Computed values

LiRh2Ga in Fm-3m, on the lattice of LiRh2Al by PBEsol => lowest optical-branch frequency at the BZ center (negative for an imaginary mode) 161.3 1/cm
NiCuYB2C in No. 119 by SevenNet-l3i5 (machine-learned potential) => c44 39.53 GPa, Hill-averaged Poisson ratio 0.353, polycrystalline longitudinal elastic wave velocity vl 6.115 km s⁻¹, shear sound speed (polycrystalline) 2.912 km s⁻¹, Debye temperature ΘD from the average sound velocity 436.4 K
Cd3MgS2Se2 in No. 160, at 1.5 GPa by r2SCAN (remark: without LO-TO splitting) => highest phonon wavenumber at q = 0 (without LO–TO splitting) 329 1/cm
hexagonal tungsten disilicide, uniaxial strain ε = +1% along [1-100] by LDA => lowest optical-branch frequency at the BZ center (negative for an imaginary mode) 154.9 1/cm
GaNi2Ca in No. 166 by r2SCAN => unit-cell edge length a 4.101 Å, cell length c 14.70 Å, D_calc 5.287 g/cm³, avg. NN distance rNN 2.480 Å
MnAuO2 in No. 12, keeping the AgMnO2 lattice by PBEsol => computed energy band gap 0.00 eV
Bi2Mn2Sr in No. 164, keeping the CaMn2Bi2 lattice by r2SCAN+SOC => density of electronic states g(E) within roughly 0.2 eV on either side of the Fermi level 0.339 states/eV per atom, largest atomic spin magnetic moment 4.394 μ_B, maximum absolute local orbital moment 0.033 μ_B
Sn3RhCa in No. 107 by r2SCAN => E_f -0.50 eV/atom
SnCa3Sr3S8 in No. 166, uniaxial strain ε = +3% along [11-20] by r2SCAN => lowest optical-branch frequency at the BZ center (negative for an imaginary mode) 75.36 1/cm, mean clamped-ion dielectric constant 4.484, mean long-wavelength refractive index 2.118
Ga2Pd2CaSr in No. 164 by PBEsol => K0 61 GPa
Sr3TaN3 in Cmcm by r2SCAN => lowest optical-branch frequency at the BZ center (negative for an imaginary mode) 23.81 1/cm, mean clamped-ion dielectric constant 6.481, mean long-wavelength refractive index 2.546
MgCs2H4 in No. 139, (100)-plane biaxial strain: -2.4% by r2SCAN (remark: without LO-TO splitting) => highest phonon wavenumber at q = 0 (without LO–TO splitting) 1096 1/cm
AlPd2 in No. 36 by r2SCAN => density of electronic states g(E) within roughly 0.2 eV on either side of the Fermi level 0.296 states/eV per atom
Mg4Co2Fe in No. 139 by r2SCAN (remark: doubtful: it relaxed to a cell whose proportions differ from the given one's by over 8%) => computed energy band gap 0.00 eV
Ta4W2Mo3 in P-3m1 by PET-MAD-S 1.6 (machine-learned potential) => average volume per atom 16.7 Å³/atom
Ag2Rh in No. 139 by PBEsol => average volume per atom 15.5 Å³/atom